DFT results

Task: estimate the DFT (r2SCAN) result for rhombohedral RbNa₂Cu₃As₂ in R3̄m, no. 166.
Answer: elastic modulus c11 62.3 GPa, elastic modulus c12 19.9 GPa, elastic modulus c13 22.2 GPa, elastic modulus c33 28.9 GPa, elastic modulus c44 29.9 GPa and elastic modulus c14 -6.5 GPa